Simulation summary

| Formula | Space group | Theory | Magnetic moment [μB per atom] |
|---|---|---|---|
| Th9PuO20 | No. 2 | r2SCAN+U | 0.1 |
| LaCrPoO6 | P-31c | r²SCAN | 0.0 |
| Ti3Nb3Al2 | No. 47 | r²SCAN | 0.0 |
| Pb2NpTeO8 | No. 14 | r²SCAN | 0.1 |
| CdUBr6 | No. 12 | r2SCAN+rVV10 | 0.2 |
| PbIn2NpCl8 | No. 10 | r2SCAN+U | 0.0 |
| Sr2LuReO6 | P21/c | r²SCAN | 0.0 |
| RbNpI2Br6 | No. 2 | r2SCAN+rVV10 | 0.0 |
| Ba5GaAl5 | No. 187 | r²SCAN | 0.1 |
| EuNi(OH)2Cl2 | No. 156 | r2SCAN+U+rVV10 | 0.6 |
| NiRu3Ir12 | No. 123 | r²SCAN | 0.0 |
| K2SrOsO5 | No. 71 | r²SCAN | 0.0 |